First-principles data

* Si: silicon with 1 F and 2 Si added, structure bf5453: r²SCAN energy relative to the starting structure -0.08 eV